First-principles data

[BLYP] tetragonal IrRhNiAl3 (#99): density of states within about 0.2 eV of the Fermi level = 0.424 states/eV per atom
[rVV10] rhombohedral Ge2C3 (#160), at 4 GPa: density of states within about 0.2 eV of the Fermi level = 0.157 states/eV per atom
[WC] GeNiSi (F-43m), on the lattice of CoNiSi: density of states within about 0.2 eV of the Fermi level = 0.284 states/eV per atom, mean Fermi velocity = 7.200 10⁵ m/s, largest spin moment on one atom = 0.000 μB
[DFT-PBE] cubic NiO, -1.6% biaxial strain in the (110) plane (remark: not the ground state): density of states within about 0.2 eV of the Fermi level = 0.559 states/eV per atom, mean Fermi velocity = 2.977 10⁵ m/s, spin polarisation near the Fermi level = 7.08 %, largest spin moment on one atom = 1.443 μB; vs measured: unstrained NiO (Fm-3m): ordered moment 1.81 μB (single crystal, for Ni, form factor extrapolated to Q = 0, neutron diffraction)
[DFT-PBEsol] monoclinic Pt2Ru2GeSi3 (#6) (remark: doubtful): density of states within about 0.2 eV of the Fermi level = 0.118 states/eV per atom
[DFT (r2SCAN)] MnP-type RuAs, -1% uniaxial strain along [001]: density of states within about 0.2 eV of the Fermi level = 0.711 states/eV per atom, energy relative to the unstrained cell = 0.702 meV/atom, uniaxial stress, positive in tension = -1.378 GPa
[DFT (r2SCAN)] delta2-MoN, +2.25% biaxial strain in the (0001) plane: density of states within about 0.2 eV of the Fermi level = 0.446 states/eV per atom, mean Fermi velocity = 7.041 10⁵ m/s
[DFT-PBE] cubic BaSrCrBiS6 (#216): density of states within about 0.2 eV of the Fermi level = 0.919 states/eV per atom, spin polarisation near the Fermi level = 56.13 %, largest spin moment on one atom = 1.991 μB
[r²SCAN+SOC] trigonal SrGaAl2Si (#164), +1% uniaxial strain along [1-100]: density of states within about 0.2 eV of the Fermi level = 0.300 states/eV per atom
[PBE+D3(BJ)] trigonal ZrPt2Se6 (#164): density of states within about 0.2 eV of the Fermi level = 0.155 states/eV per atom
[DFT-PBEsol] hexagonal MgZnGeSb2 (#187), at 1.5 GPa: density of states within about 0.2 eV of the Fermi level = 0.371 states/eV per atom
[DFT-PBEsol] tetragonal AuNiO2 (#115), +3.6% uniaxial strain along [110], other dimensions held: density of states within about 0.2 eV of the Fermi level = 0.679 states/eV per atom, energy relative to the unstrained cell = 7.433 meV/atom, uniaxial stress, positive in tension = 5.732 GPa